r2SCAN meta-GGA run on cobalt interstitial in amorphous Sc2O3, q = +2, mean over supercells (remark: a learned potential made the glass) finished: Bader charge of cobalt (Co) at the beginning of the diffusion hop = 1.25 e, total magnetic moment in the initial state of migration = 3 μB, first-neighbor distance of Co at the starting point of the migration path = 1.91 Å, distortion energy of the amorphous matrix in the initial state of migration = 2.86 eV
r²SCAN+rVV10 run on lone In ad-atom on Au(111) finished: shortest interatomic distance to Au at the top of the lowest hopping barrier = 2.78 Å, perpendicular height at the transition state for the most favourable hop, referenced to the clean surface's highest atom = 2.31 Å, Bader charge at the transition state of the lowest-barrier hop = 0.59 e, adatom spin moment magnitude (Hirshfeld) at the lowest-barrier hopping saddle point = 0.00 μB
r2SCAN meta-GGA run on α-quartz GeO2 (P3121), Mg on Ge's site, net spin 4 μB at charge +2 and 3 μB at charge +1, in a metastable form at charge +2 and +1 (remark: the same atoms are lower as another defect; one charge would lose its carrier to a band; from an extrapolated curve; such values missed their lab check) finished: reorganization energy in charge state +2, from the optimized geometry of charge state +1 = 0.56 eV, dimensionless Huang–Rhys coupling constant S for the defect relaxing in charge state +2 from its charge +1 geometry = 18
DD-RSH-CAM run on GaSb, point defect Rh_Ga (remark: a charge may not be stable) finished: minimum stable charge state = -2 e